Computed values

r²SCAN gives a (041) slab of orthorhombic ScTaB4 [Pbam, #55] a work function of 4.1 eV.